Calculated properties

- CaZr2Ir2 (I4/mmm, tetragonal): r2SCAN G 34 GPa, modulus of elasticity 92 GPa
- NaHoCl4 (P-1, triclinic): r2SCAN+rVV10 G 15 GPa, modulus of elasticity 37 GPa